Calculated properties

r²SCAN run on amorphous InGaZnO_x (In/Ga/Zn molar ratio 1/3/2), O atom (neighbours Ga at 1.95 Å (which has 4 O), Zn at 2.01 Å (4 O), Zn at 2.11 Å (4 O), In at 2.21 Å (6 O); 2.56 Å from the defect) at interstitial H (charge 0; as H on metal; nearest metals Zn at 1.6 Å, Ga at 2.5 Å, Zn at 2.8 Å, Ga at 3.0 Å and In at 3.2 Å) (remark: a learned potential made the glass; the structure isn't a minimum in HSE06; this form is never the stable one in HSE06) finished: contact hyperfine parameter for O-17 = -56.0 MHz, ¹⁷O hyperfine principal value (smallest in magnitude) = -31.0 MHz, intermediate-magnitude principal component of the oxygen-17 hyperfine interaction = -32.0 MHz, principal value of A(¹⁷O) with the largest magnitude = -104 MHz
LAK on r2SCAN geometries run on amorphous InGaZnO_x (In/Ga/Zn molar ratio 3/1/1), O atom (neighbours Zn at 2.10 Å (which has 4 O), In at 2.11 Å (6 O), In at 2.11 Å (5 O); 2.42 Å from the defect) at interstitial H (charge 0; as H on metal; nearest metals Zn at 1.7 Å, Zn at 2.0 Å, In at 2.9 Å, In at 3.0 Å and In at 3.2 Å) (remark: a learned potential made the glass; the structure isn't a minimum in HSE06; this form is never the stable one in HSE06) finished: contact hyperfine parameter for O-17 = -42.6 MHz, ¹⁷O hyperfine principal value (smallest in magnitude) = -18.4 MHz, intermediate-magnitude principal component of the oxygen-17 hyperfine interaction = -18.8 MHz, principal value of A(¹⁷O) with the largest magnitude = -90.7 MHz
LAK on r2SCAN geometries run on low-density amorphous InGaZnO4 (5.24 g/cm³), O atom (neighbours Zn at 2.03 Å (which has 4 O), Zn at 2.05 Å (4 O), In at 2.16 Å (5 O), In at 2.26 Å (5 O); 2.39 Å from the defect) at interstitial H (charge 0; as H on metal; nearest metals Zn at 1.7 Å, Zn at 1.8 Å, In at 3.0 Å, Zn at 3.1 Å and Ga at 3.5 Å) (remark: a learned potential made the glass; the structure isn't a minimum in HSE06; this form is never the stable one in HSE06) finished: contact hyperfine parameter for O-17 = -45.1 MHz, ¹⁷O hyperfine principal value (smallest in magnitude) = -22.8 MHz, intermediate-magnitude principal component of the oxygen-17 hyperfine interaction = -23.3 MHz, principal value of A(¹⁷O) with the largest magnitude = -89.3 MHz
LAK on r2SCAN geometries run on amorphous InGaZnO_x (In/Ga/Zn molar ratio 1/2/1), O atom (neighbours Ga at 1.84 Å (which has 4 O), Zn at 2.06 Å (4 O), In at 2.25 Å (6 O); 2.88 Å from the defect) at interstitial H (charge 0; as H on metal; nearest metals Zn at 1.6 Å, Ga at 2.6 Å, Zn at 3.2 Å, Ga at 3.4 Å and In at 3.4 Å) (remark: a learned potential made the glass; the structure isn't a minimum in HSE06; this form is never the stable one in HSE06) finished: contact hyperfine parameter for O-17 = -34.1 MHz, ¹⁷O hyperfine principal value (smallest in magnitude) = -19.3 MHz, intermediate-magnitude principal component of the oxygen-17 hyperfine interaction = -19.7 MHz, principal value of A(¹⁷O) with the largest magnitude = -63.3 MHz
LAK on r2SCAN geometries run on Ga2O3 in the amorphous phase, O atom (neighbours Ga at 1.86 Å (which has 3 O), Ga at 1.93 Å (5 O), Ga at 1.95 Å (6 O); 2.8 Å from the defect) at an O vacancy holding one H (charge 0; as H on metal; the missing O was bonded to 3 Ga; nearest metals Ga at 1.7 Å, Ga at 1.8 Å, Ga at 1.9 Å, Ga at 3.3 Å and Ga at 3.3 Å) (remark: not checked against measurements; a learned potential made the glass; this form is never the stable one in HSE06) finished: contact hyperfine parameter for O-17 = -72.0 MHz, ¹⁷O hyperfine principal value (smallest in magnitude) = -58.0 MHz, intermediate-magnitude principal component of the oxygen-17 hyperfine interaction = -58.0 MHz, principal value of A(¹⁷O) with the largest magnitude = -100 MHz
LAK on r2SCAN geometries run on amorphous InGaZnO_x (In/Ga/Zn molar ratio 1/4/1), O atom (neighbours Ga at 1.93 Å (which has 5 O), Ga at 1.97 Å (4 O), Ga at 1.97 Å (5 O), Zn at 2.09 Å (4 O); 3.61 Å from the defect) at an O vacancy holding one H (charge 0; as H on metal; the missing O was bonded to 1 In, 2 Ga and 1 Zn; nearest metals Ga at 1.8 Å, Zn at 2.1 Å, In at 2.3 Å, Ga at 2.5 Å and Ga at 3.5 Å) (remark: not checked against measurements; a learned potential made the glass; it may ionize in a larger cell; this form is never the stable one in HSE06) finished: contact hyperfine parameter for O-17 = -99.0 MHz, ¹⁷O hyperfine principal value (smallest in magnitude) = -90.0 MHz, intermediate-magnitude principal component of the oxygen-17 hyperfine interaction = -90.0 MHz, principal value of A(¹⁷O) with the largest magnitude = -117 MHz
LAK on r2SCAN geometries run on amorphous InGaZnO_x (In/Ga/Zn molar ratio 2/1/1), O atom (neighbours Ga at 1.91 Å (which has 5 O), Zn at 1.97 Å (4 O), In at 2.17 Å (6 O), Zn at 2.34 Å (5 O); 2.36 Å from the defect) at interstitial H (charge 0; as H on metal; nearest metals Ga at 1.9 Å, Zn at 2.6 Å, Ga at 2.7 Å, Ga at 2.8 Å and In at 2.9 Å) (remark: a learned potential made the glass; this form is never the stable one in HSE06) finished: contact hyperfine parameter for O-17 = -28.3 MHz, ¹⁷O hyperfine principal value (smallest in magnitude) = 0.3 MHz, intermediate-magnitude principal component of the oxygen-17 hyperfine interaction = 0.6 MHz, principal value of A(¹⁷O) with the largest magnitude = -85.6 MHz
LAK on r2SCAN geometries run on amorphous gallium zinc oxide with an atomic Ga:Zn ratio of 2:1, O atom (neighbours Ga at 1.87 Å (which has 4 O), Zn at 2.00 Å (4 O), Ga at 2.03 Å (5 O), Zn at 2.04 Å (6 O); 2.36 Å from the defect) at interstitial H (charge 0; as H on metal; nearest metals Zn at 1.7 Å, Ga at 1.9 Å, Ga at 2.6 Å, Zn at 2.8 Å and Ga at 3.4 Å) (remark: a learned potential made the glass; the structure isn't a minimum in HSE06; this form is never the stable one in HSE06) finished: contact hyperfine parameter for O-17 = -40.8 MHz, ¹⁷O hyperfine principal value (smallest in magnitude) = -22.0 MHz, intermediate-magnitude principal component of the oxygen-17 hyperfine interaction = -22.3 MHz, principal value of A(¹⁷O) with the largest magnitude = -78.1 MHz
LAK on r2SCAN geometries run on amorphous InGaZnO_x (In/Ga/Zn molar ratio 1/1/4), O atom (neighbours Zn at 1.95 Å (which has 4 O), Zn at 1.98 Å (5 O), Zn at 2.03 Å (5 O), Zn at 2.12 Å (4 O); 2.5 Å from the defect) at interstitial H (charge 0; as H on metal; nearest metals Zn at 1.7 Å, Zn at 2.0 Å, Zn at 3.0 Å, Zn at 3.2 Å and In at 3.3 Å) (remark: a learned potential made the glass; the structure isn't a minimum in HSE06; this form is never the stable one in HSE06) finished: contact hyperfine parameter for O-17 = -43.8 MHz, ¹⁷O hyperfine principal value (smallest in magnitude) = -16.4 MHz, intermediate-magnitude principal component of the oxygen-17 hyperfine interaction = -16.7 MHz, principal value of A(¹⁷O) with the largest magnitude = -98.2 MHz
r²SCAN run on amorphous In-Ga-Zn oxide (In:Ga:Zn = 1:3:6), O atom (neighbours Ga at 1.78 Å (which has 3 O), Zn at 1.90 Å (4 O), Zn at 1.97 Å (5 O); 2.91 Å from the defect) at an O vacancy (charge +1; the missing O was bonded to 1 Ga and 3 Zn; nearest metals Ga at 1.8 Å, Zn at 1.9 Å, Zn at 2.1 Å, Zn at 2.6 Å and Zn at 3.3 Å) (remark: not checked against measurements; a learned potential made the glass; this form is never the stable one in HSE06) finished: contact hyperfine parameter for O-17 = -36.8 MHz, ¹⁷O hyperfine principal value (smallest in magnitude) = -20.9 MHz, intermediate-magnitude principal component of the oxygen-17 hyperfine interaction = -21.3 MHz, principal value of A(¹⁷O) with the largest magnitude = -68.2 MHz
r²SCAN run on amorphous indium zinc oxide with an atomic In:Zn ratio of 1:1, O atom (neighbours Zn at 1.97 Å (which has 3 O), Zn at 2.03 Å (4 O), In at 2.13 Å (5 O), In at 2.22 Å (6 O); 2.93 Å from the defect) at an O vacancy (charge +1; the missing O was bonded to 1 In and 2 Zn; nearest metals Zn at 1.7 Å, Zn at 1.9 Å, In at 2.1 Å, Zn at 3.4 Å and Zn at 3.5 Å) (remark: not checked against measurements; a learned potential made the glass; this form is never the stable one in HSE06) finished: contact hyperfine parameter for O-17 = -25.1 MHz, ¹⁷O hyperfine principal value (smallest in magnitude) = -17.0 MHz, intermediate-magnitude principal component of the oxygen-17 hyperfine interaction = -17.2 MHz, principal value of A(¹⁷O) with the largest magnitude = -41.1 MHz
r²SCAN run on amorphous InGaZnO_x (In/Ga/Zn molar ratio 2/1/2), O atom (neighbours Zn at 1.99 Å (which has 4 O), Zn at 1.99 Å (4 O), In at 2.16 Å (5 O), In at 2.26 Å (6 O); 2.7 Å from the defect) at interstitial H (charge 0; as H on metal; nearest metals Zn at 1.7 Å, In at 2.0 Å, Zn at 3.1 Å, In at 3.2 Å and Ga at 3.3 Å) (remark: a learned potential made the glass; the structure isn't a minimum in HSE06; this form is never the stable one in HSE06) finished: contact hyperfine parameter for O-17 = -23.9 MHz, ¹⁷O hyperfine principal value (smallest in magnitude) = -9.7 MHz, intermediate-magnitude principal component of the oxygen-17 hyperfine interaction = -9.9 MHz, principal value of A(¹⁷O) with the largest magnitude = -52.1 MHz
LAK on r2SCAN geometries run on amorphous indium gallium oxide with an atomic In:Ga ratio of 1:5, O atom (neighbours Ga at 1.89 Å (which has 4 O), In at 2.20 Å (5 O), In at 2.27 Å (6 O), In at 2.34 Å (6 O); 3.32 Å from the defect) at an O vacancy holding one H (charge 0; as H on metal; the missing O was bonded to 1 In and 2 Ga; nearest metals Ga at 1.9 Å, In at 2.1 Å, Ga at 2.1 Å, Ga at 3.1 Å and Ga at 3.6 Å) (remark: not checked against measurements; a learned potential made the glass; this form is never the stable one in HSE06) finished: contact hyperfine parameter for O-17 = -58.3 MHz, ¹⁷O hyperfine principal value (smallest in magnitude) = -49.5 MHz, intermediate-magnitude principal component of the oxygen-17 hyperfine interaction = -49.6 MHz, principal value of A(¹⁷O) with the largest magnitude = -75.7 MHz
r²SCAN run on amorphous InGaZnO_x (In/Ga/Zn molar ratio 2/3/1), O atom (neighbours Ga at 1.81 Å (which has 3 O), Ga at 1.87 Å (4 O), In at 2.25 Å (5 O); 2.86 Å from the defect) at an O vacancy (charge +1; the missing O was bonded to 2 Ga and 1 Zn; nearest metals Ga at 1.8 Å, Ga at 1.8 Å, Zn at 2.7 Å, Ga at 3.5 Å and Zn at 3.5 Å) (remark: not checked against measurements; a learned potential made the glass; this form is never the stable one in HSE06) finished: contact hyperfine parameter for O-17 = -21.7 MHz, ¹⁷O hyperfine principal value (smallest in magnitude) = -8.2 MHz, intermediate-magnitude principal component of the oxygen-17 hyperfine interaction = -8.4 MHz, principal value of A(¹⁷O) with the largest magnitude = -48.4 MHz
LAK on r2SCAN geometries run on amorphous InGaZnO_x (In/Ga/Zn molar ratio 1/1/2), O atom (neighbours Zn at 1.98 Å (which has 4 O), Zn at 1.99 Å (4 O), In at 2.10 Å (5 O), In at 2.38 Å (6 O); 2.43 Å from the defect) at an O vacancy (charge +1; the missing O was bonded to 1 In and 2 Zn; nearest metals Zn at 1.7 Å, Zn at 2.2 Å, In at 2.2 Å, Zn at 2.8 Å and In at 3.2 Å) (remark: not checked against measurements; a learned potential made the glass; it may ionize in a larger cell; this form is never the stable one in HSE06) finished: contact hyperfine parameter for O-17 = -39.5 MHz, ¹⁷O hyperfine principal value (smallest in magnitude) = -32.0 MHz, intermediate-magnitude principal component of the oxygen-17 hyperfine interaction = -32.3 MHz, principal value of A(¹⁷O) with the largest magnitude = -54.1 MHz
HSE06 on r2SCAN geometries run on amorphous InGaZnO_x (In/Ga/Zn molar ratio 5/1/3), O atom (neighbours Zn at 2.08 Å (which has 4 O), In at 2.17 Å (4 O), In at 2.22 Å (5 O), In at 2.35 Å (5 O); 2.0 Å from the defect) at an O vacancy (charge +1; the missing O was bonded to 4 In; nearest metals In at 1.9 Å, In at 2.1 Å, In at 2.1 Å, In at 2.5 Å and Zn at 3.2 Å) (remark: not checked against measurements; a learned potential made the glass; the structure isn't a minimum in HSE06; it may ionize in a larger cell; this form is never the stable one in HSE06) finished: contact hyperfine parameter for O-17 = -84.0 MHz, ¹⁷O hyperfine principal value (smallest in magnitude) = -73.0 MHz, intermediate-magnitude principal component of the oxygen-17 hyperfine interaction = -74.0 MHz, principal value of A(¹⁷O) with the largest magnitude = -106 MHz
HSE06 on r2SCAN geometries run on amorphous gallium zinc oxide with an atomic Ga:Zn ratio of 5:1, O atom (neighbours Ga at 1.81 Å (which has 3 O), Ga at 2.01 Å (5 O), Ga at 2.11 Å (5 O); 3.0 Å from the defect) at an O vacancy holding one H (charge 0; as H on metal; the missing O was bonded to 3 Ga; nearest metals Ga at 1.3 Å, Ga at 1.7 Å, Ga at 2.8 Å, Ga at 3.3 Å and Ga at 3.5 Å) (remark: not checked against measurements; a learned potential made the glass; this form is never the stable one in HSE06) finished: contact hyperfine parameter for O-17 = -30.7 MHz, ¹⁷O hyperfine principal value (smallest in magnitude) = -20.6 MHz, intermediate-magnitude principal component of the oxygen-17 hyperfine interaction = -21.4 MHz, principal value of A(¹⁷O) with the largest magnitude = -50.0 MHz
HSE06 on r2SCAN geometries run on amorphous gallium zinc oxide with an atomic Ga:Zn ratio of 1:2, O atom (neighbours Ga at 1.87 Å (which has 4 O), Ga at 1.89 Å (4 O), Zn at 2.01 Å (3 O); 2.61 Å from the defect) at an O vacancy (charge +1; the missing O was bonded to 4 Zn; nearest metals Zn at 1.8 Å, Zn at 2.4 Å, Zn at 2.5 Å, Zn at 2.5 Å and Ga at 3.2 Å) (remark: not checked against measurements; a learned potential made the glass; this form is never the stable one in HSE06) finished: contact hyperfine parameter for O-17 = -82.6 MHz, ¹⁷O hyperfine principal value (smallest in magnitude) = -75.0 MHz, intermediate-magnitude principal component of the oxygen-17 hyperfine interaction = -75.3 MHz, principal value of A(¹⁷O) with the largest magnitude = -97.5 MHz
LAK on r2SCAN geometries run on amorphous gallium zinc oxide with an atomic Ga:Zn ratio of 1:1, O atom (neighbours Ga at 1.90 Å (which has 3 O), Zn at 1.98 Å (4 O), Zn at 2.08 Å (4 O), Zn at 2.09 Å (4 O); 3.1 Å from the defect) at an O vacancy (charge +1; the missing O was bonded to 2 Ga and 2 Zn; nearest metals Ga at 1.8 Å, Ga at 1.8 Å, Zn at 2.3 Å, Zn at 2.4 Å and Zn at 3.5 Å) (remark: not checked against measurements; a learned potential made the glass; this form is never the stable one in HSE06) finished: contact hyperfine parameter for O-17 = -59.2 MHz, ¹⁷O hyperfine principal value (smallest in magnitude) = -49.3 MHz, intermediate-magnitude principal component of the oxygen-17 hyperfine interaction = -49.5 MHz, principal value of A(¹⁷O) with the largest magnitude = -78.7 MHz
HSE06 on r2SCAN geometries run on amorphous indium gallium oxide with an atomic In:Ga ratio of 1:2, O atom (neighbours Ga at 1.84 Å (which has 3 O), Ga at 1.88 Å (4 O), Ga at 2.01 Å (5 O); 3.0 Å from the defect) at an O vacancy (charge +1; the missing O was bonded to 3 Ga; nearest metals Ga at 2.0 Å, Ga at 2.1 Å, Ga at 2.4 Å, Ga at 2.8 Å and Ga at 3.3 Å) (remark: not checked against measurements; a learned potential made the glass; this form is never the stable one in HSE06) finished: contact hyperfine parameter for O-17 = -42.2 MHz, ¹⁷O hyperfine principal value (smallest in magnitude) = -33.9 MHz, intermediate-magnitude principal component of the oxygen-17 hyperfine interaction = -34.4 MHz, principal value of A(¹⁷O) with the largest magnitude = -58.3 MHz
r²SCAN run on amorphous indium zinc oxide with an atomic In:Zn ratio of 5:1, O atom (neighbours Zn at 1.90 Å (which has 4 O), Zn at 2.03 Å (4 O), Zn at 2.05 Å (4 O), In at 2.23 Å (6 O); 2.38 Å from the defect) at interstitial H (charge 0; as H on metal; nearest metals Zn at 1.9 Å, Zn at 2.8 Å, Zn at 3.0 Å, In at 3.0 Å and In at 3.1 Å) (remark: a learned potential made the glass; this form is never the stable one in HSE06) finished: contact hyperfine parameter for O-17 = -43.5 MHz, ¹⁷O hyperfine principal value (smallest in magnitude) = -27.7 MHz, intermediate-magnitude principal component of the oxygen-17 hyperfine interaction = -28.2 MHz, principal value of A(¹⁷O) with the largest magnitude = -74.7 MHz
LAK on r2SCAN geometries run on amorphous In-Ga-Zn oxide (In:Ga:Zn = 3:1:2), O atom (neighbours Zn at 2.04 Å (which has 5 O), In at 2.06 Å (4 O), In at 2.09 Å (6 O); 2.65 Å from the defect) at an O vacancy (charge +1; the missing O was bonded to 1 In, 1 Ga and 2 Zn; nearest metals Ga at 1.8 Å, In at 2.0 Å, Zn at 2.6 Å, Zn at 2.8 Å and Zn at 2.9 Å) (remark: not checked against measurements; a learned potential made the glass; the structure isn't a minimum in HSE06; this form is never the stable one in HSE06) finished: contact hyperfine parameter for O-17 = -69.0 MHz, ¹⁷O hyperfine principal value (smallest in magnitude) = -49.0 MHz, intermediate-magnitude principal component of the oxygen-17 hyperfine interaction = -51.0 MHz, principal value of A(¹⁷O) with the largest magnitude = -107 MHz
HSE06 on r2SCAN geometries run on amorphous In-Zn oxide (In:Zn = 1:2), O atom (neighbours Zn at 2.02 Å (which has 4 O), In at 2.09 Å (6 O), In at 2.11 Å (4 O), Zn at 2.15 Å (5 O); 2.71 Å from the defect) at an O vacancy (charge +1; the missing O was bonded to 4 In; nearest metals In at 1.9 Å, In at 2.1 Å, In at 2.5 Å, Zn at 2.9 Å and In at 2.9 Å) (remark: not checked against measurements; a learned potential made the glass; it may ionize in a larger cell; this form is never the stable one in HSE06) finished: contact hyperfine parameter for O-17 = -62.8 MHz, ¹⁷O hyperfine principal value (smallest in magnitude) = -52.5 MHz, intermediate-magnitude principal component of the oxygen-17 hyperfine interaction = -52.6 MHz, principal value of A(¹⁷O) with the largest magnitude = -83.4 MHz
HSE06 on r2SCAN geometries run on amorphous indium zinc oxide with an atomic In:Zn ratio of 1:3, O atom (neighbours Zn at 1.91 Å (which has 4 O), Zn at 1.92 Å (3 O), Zn at 1.98 Å (4 O), Zn at 2.03 Å (4 O); 2.33 Å from the defect) with the most spin in its sphere at an O vacancy holding two H (charge +1; as two H on metals; the missing O was bonded to 1 In and 3 Zn; nearest metals In at 1.9 Å, Zn at 2.1 Å, Zn at 2.2 Å, Zn at 2.4 Å and In at 3.3 Å) (remark: a learned potential made the glass; the structure isn't a minimum in HSE06; this form is never the stable one in HSE06) finished: contact hyperfine parameter for O-17 = -28.0 MHz, ¹⁷O hyperfine principal value (smallest in magnitude) = 18.0 MHz, intermediate-magnitude principal component of the oxygen-17 hyperfine interaction = 18.0 MHz, principal value of A(¹⁷O) with the largest magnitude = -119 MHz